Computed values

r²SCAN gives tetragonal EuLi₂SiSe₄ (I-42m, tetragonal) a theoretical band gap of 0.70 eV.
r²SCAN, for the best-conducting or the mean polarisation gives orthorhombic Pd₂Sc₇Te₂ (Imm2, orthorhombic) (remark: above a zero of ε1 at 0.83 eV that is too damped to count) a ħω_p of the lowest plasmon (most conductive polarisation or polarisation average) of 14.38 eV.
r²SCAN+rVV10 gives orthorhombic In₂PdCa (Cmcm, orthorhombic) a compression modulus of 71 GPa.
Boltzmann equation in r²SCAN+U predicts that monoclinic WZrO₄ (P2/c, monoclinic) (temperature: 300) has an average phonon linewidth-to-frequency ratio at 300 K from the Boltzmann transport equation with r2SCAN+U of 1.40 % and a κ_C/(κ_P + κ_C) at T = 300 K (r2SCAN+U phonon BTE) of 3.00 %.
r²SCAN predicts that fersmite (calcium metaniobate) has a high-frequency dielectric constant ε_∞ (r2SCAN) of 4.37.
As measured, SnO (P4/nmm) has a smallest direct gap of 2.27 eV. HSE06 predicts that orthorhombic tin(II) oxide (Pca2₁, orthorhombic) has a theoretical direct band gap of 2.77 eV.
HSE06+D3 predicts that HgSnS3 (P21/m) has a theoretical band gap of 1.34 eV.
r²SCAN+U predicts that the (001) surface of Zn3Ni4Sb2O12 (C2/c) (another cut) (remark: may be polar) has a specific surface energy of 1.37 J/m^2.
a fit to the RPA's screening (on r²SCAN's bands) gives orthorhombic SnAl₂Ga₂Sb₂Se (Fmm2, orthorhombic) a reciprocal screening length of 1.13 Å⁻¹.
r²SCAN+rVV10 predicts that La5CoGa2 (Pbam) has a formation energy per atom of -0.36 eV atom⁻¹.
r²SCAN gives triclinic V₂MnTeO₇ (P-1, triclinic) a compression modulus of 70 GPa.
r²SCAN predicts that hexagonal Al₃CuSc₃Si₂ (P-62m, hexagonal) has a highest zone-centre vibrational wavenumber excluding the longitudinal-optical (LO) shift of 354 cm⁻¹, a min. optical phonon freq. of 156 cm⁻¹ and a phonon ω_rms of 251.3 cm⁻¹.